Calculated properties

## Rh₅Cr (No. 189), (10-10) surface plane, 16.0 Å film
hybrid DFT (HSE06) results
work function: 4.3 eV